Calculated properties

crystal, symmetry, theory, mixing enthalpy with respect to Immm BaMg₂S₃ and Immm BaMg₂Se₃ [meV atom⁻¹]
BaMg₂SeS₂, "Immm, #71", rMS-RPBEl, -7.920